Crystal & Symmetry & Case & Functional & Remark & Result \\
\hline
MgZnO$_2$ (magnesium zinc oxide) & P$\bar{4}$m2, #115 & biaxially strained by -0.75% in the (001) plane & rigid-ion Morse (force field) & - & E(ε) − E(0) 0.301 meV atom⁻¹; mean in-plane normal stress in the tension-positive convention -0.553 GPa \\
ScPb$_2$SbO$_6$ & P4/mmm, #123 & -3% [110] uniaxial strain & PBEsol & doubtful & E(ε) − E(0) 10.49 meV atom⁻¹ \\
In$_2$GaAl$_3$N$_6$ (indium gallium aluminum nitride) & Cm, #8 & biaxially strained by -0.75% in the (001) plane & PET-OMat-S (machine-learned potential) & - & E(ε) − E(0) 1.397 meV atom⁻¹; mean in-plane normal stress in the tension-positive convention -2.366 GPa \\
ordered InTe$_{0.125}$S$_{0.125}$Se$_{0.75}$ & Cm, no. 8 & biaxially strained by +1.6% in the (100) plane, cell otherwise fixed & PBE+D3(BJ) & - & E(ε) − E(0) 3.755 meV atom⁻¹; mean in-plane normal stress in the tension-positive convention 1.224 GPa \\
TaSbO$_5$ & Pm, #6 & biaxially strained by -0.8% in the (100) plane & SevenNet-0 (machine-learned potential) & doubtful & E(ε) − E(0) 1.795 meV atom⁻¹; mean in-plane normal stress in the tension-positive convention -2.324 GPa \\
calcium tungstate (CaWO$_4$) & I4$_1$/a, #88 & (001) plane strained biaxially by -3%, remaining dimensions unchanged & PBE & doubtful & E(ε) − E(0) 16.80 meV atom⁻¹ \\
Ti2NbW3Al10 & P4mm & -1.5% biaxial strain in the (110) plane & PET-OMAD-S (machine-learned potential) & - & E(ε) − E(0) 7.199 meV atom⁻¹; mean in-plane normal stress in the tension-positive convention -5.168 GPa \\
TiNbAlC (titanium niobium aluminum carbide) & P$\bar{3}$m1, #164 & +2.4% [1$\bar{1}$00] uniaxial strain & LDA & - & E(ε) − E(0) 7.036 meV atom⁻¹; axial stress under uniaxial loading (tensile positive) 6.871 GPa \\
SnSSe & P3m1, #156 & biaxially strained by -1.6% in the (0001) plane & PBE+D3(BJ) & - & E(ε) − E(0) 5.592 meV atom⁻¹; mean in-plane normal stress in the tension-positive convention -2.286 GPa \\
In$_4$PAsSb$_2$ & I$\bar{4}$, #82 & biaxially strained by +1.5% in the (001) plane & LDA & - & E(ε) − E(0) 2.847 meV atom⁻¹; mean in-plane normal stress in the tension-positive convention 1.025 GPa \\
Zr$_2$Nb$_6$C$_3$N$_5$ & P3m1, #156 & biaxially strained by +3% in the (0001) plane & PBE & doubtful & E(ε) − E(0) 24.18 meV atom⁻¹ \\
Ga$_2$AlBAs$_4$ & Pm, #6 & -1.5% [100] uniaxial strain & MACE-MPA-0 (machine-learned potential) & - & E(ε) − E(0) 1.044 meV atom⁻¹; axial stress under uniaxial loading (tensile positive) -1.040 GPa \\